First-principles data

At the RPBE//r2SCAN+rVV10 level, the etch step *OH + *OH → *O + H2O(g) (H2O forming from OH and a neighbouring OH; once the site has reacted with 2 HBr) on adsorbate-free rutile SnO2(110) (1.29 nm² cell) (remark: not checked against measurements; a higher saddle may lie on the way; includes a rearrangement after desorption; sensitive to the slab's thickness; the initial surface may have a lower form) shows a largest forward energy span between any two states of the reaction profile, including desorption of 2.07 eV.
At the rev-vdW-DF2 level, subsurface N migration toward the (100) surface of W (1.2 N atoms/nm², from its most stable site 2.15 to 4.3 Å deep to that up to 2.15 Å deep) (remark: this method missed its lab check) shows an overall energy barrier without zero-point correction of 0.78 eV, a ΔZPE‡ of -0.03 eV and a ν0(300 °C) of 7.3e+12 s⁻¹.